Computed values

With r²SCAN, we obtain for CaBa3GeN4 (P1, no. 1) a formation energy of -0.75 eV per atom.
Calculations on Ni2TeS (P-6m2) with r2SCAN+rVV10 yield a density of 6.96 g/cm³, an energy above competing phases of 139 meV/atom, a cohesive energy of 4.08 eV/atom and a states at Fermi level of 0.11 per eV per atom.
With r2SCAN+U, we obtain for TiNb2O5 (P-1) (remark: the magnetic order is undecided) a magnetic moment of 0.06 μB per atom.
With PBEsol+DMFT at 600 K with a fixed double counting, paramagnetic, we obtain for VTiCa2N4 (P4mm, no. 99) (double counting: fixed, bands: pbesol, kelvin: 600) a paramagnet's gap by DMFT of 0.0 eV, a mass enhancement by DMFT of 3.15, an electronic heat capacity coefficient γ by DMFT, per formula unit of 26.4 mJ/(mol K²), a paramagnet's largest lasting local moment along one axis by DMFT of 0.78 μB and a largest instantaneous local moment along one axis by DMFT of 1.69 μB.
With r²SCAN, we obtain for Cr4NbC2N (R-3m, no. 166) a magnetic moment of 0.00 μB per atom.
With r2SCAN+rVV10, we obtain for VSn2O4F (Pbca, no. 61) a density of 5.74 g/cm³, an energy above competing phases of 35 meV/atom and a cohesive energy of 5.21 eV/atom.
Calculations on VSc2Te5 (C2/m, no. 12) with r2SCAN+rVV10 yield a largest atomic moment of 2.44 μB, a magnetisation of 0.00 T and a lead of parallel spins over the best other order of -44 meV per magnetic atom.
With the RPA on two polymorphs, we obtain for hexagonal rubidium hexafluorogermanate (P63mc, no. 186) a correction by the RPA to the energy above the start of 0.0 meV per atom, an energy above the start by the RPA of 0.0 meV per atom and a lowering by the RPA of the energy above the start of 0.0 meV per atom.
With r²SCAN, we obtain for PdCuTe3 (P-3m1, no. 164) a volume of 25.4 Å³ per atom.
With r2SCAN+rVV10, we obtain for the (211) surface of Hg2TeI2 (I-42d, no. 122) a surface energy of 0.10 J/m².
With r2SCAN+rVV10, we obtain for SrLi2F4 (I-4, no. 82) a formation energy of -3.54 eV per atom.
With r²SCAN, we obtain for the (510) surface of PdCu4O5 (C2/c, no. 15) a surface energy of 1.05 J/m².
Calculations on CrAlNiLi2O5 (R3m, no. 160) with r2SCAN+U yield a bulk modulus of 145 GPa.
Calculations on Ni4CaSi (Pmma, no. 51) (ISPIN = 1) with r²SCAN yield a formation energy of -0.41 eV per atom.
Calculations on Pt2Mg2H (Cmce, no. 64) with PBEsol yield a density of 11.22 g/cm³, an energy above competing phases of 37 meV/atom and a states at Fermi level of 0.26 per eV per atom.
Calculations on Sn3S4 (C2/m, no. 12) with r2SCAN+rVV10 yield a bulk modulus of 40 GPa.
Calculations on the (111) surface of CO2 (Pa-3) with r²SCAN yield an ionization energy of 9.27 eV.
With r²SCAN, we obtain for FeHf (Pm-3m, no. 221) a magnetic moment of 0.00 μB per atom.
With r2SCAN+rVV10, we obtain for Ge4Te (Cmcm, no. 63) a volume of 25.6 Å³ per atom.
Calculations on the (10-11) surface of IrCo3Zn2S8 (R-3m, no. 166) (ISPIN = 1) with r²SCAN yield an ionization energy of 4.93 eV.
With HSE06, we obtain for Fe5GeO8 (F-43m, no. 216) a calculated least direct gap of 0.89 eV.
With r2SCAN+DMFT at 600 K with a fixed double counting, paramagnetic, we obtain for Pt2FeRe (I4/mmm, no. 139) (double counting: fixed, kelvin: 600) a paramagnet's gap by DMFT of 0.0 eV and a largest instantaneous local moment along one axis by DMFT of 2.31 μB.
Measurements on P2O5 (amorphous) find an optical gap of 8.6 eV (UV absorption edge). With GW (G0W0 from r2SCAN), we obtain for O'-form phosphoric anhydride a calculated band gap of 9.41 eV.
Calculations on CuLi5Sb2O8 (P2, no. 3) with a learned potential, on a structure that the potential relaxed and DFT didn't yield a volume by a learned potential, on a structure that it relaxed and DFT didn't of 9.63 Å³ per atom, a formation energy by a learned potential, on a structure that it relaxed and DFT didn't of -1.889 eV per atom and an energy above rivals by a learned potential, on a structure that it relaxed and DFT didn't of 64 meV per atom.
Calculations on PdMg5Tl6O16 (P2/m, no. 10) with r2SCANh yield a calculated least direct gap of 1.72 eV and a density of 7.98 g/cm³.
With diffusion Monte Carlo on cohesion (with LDA's fixed nodes), we obtain for r-boron monosulfide (R-3m, no. 166) a cohesive energy by diffusion Monte Carlo of 4.93 eV per atom.
With r²SCAN, we obtain for MnZr2Se4 (C2/m) a bulk modulus of 63 GPa.
With r²SCAN, we obtain for TaZr3N4 (R-3m, no. 166) a shear modulus of 159 GPa and a Young's modulus of 402 GPa.
With r2SCAN+rVV10, we obtain for AlCO4 (P-1, no. 2) a density of 2.51 g/cm³, an energy above competing phases of 57 meV/atom and a cohesive energy of 5.85 eV/atom.
Experiment gives SnO (P4/nmm) a smallest direct gap of 2.5 eV and a band gap of 0.7 eV (indirect, approximate). With HSE06, we obtain for alpha-tin(II) oxide (P4/nmm, no. 129) a calculated least direct gap of 2.58 eV and a calculated band gap with spin-orbit coupling of 0.27 eV.
With r2SCAN+rVV10, we obtain for VTiTe2 (P63/mmc, no. 194) a largest atomic moment of 2.49 μB, a magnetisation of 0.00 T, a size of the spin polarisation at Fermi level of 0.00 % and a lead of parallel spins over the best other order of -93 meV per magnetic atom.
With r2SCAN+U, we obtain for Co2Fe6VO20P3 (P1, no. 1) a density of 4.20 g/cm³ and an energy above competing phases of 15 meV/atom.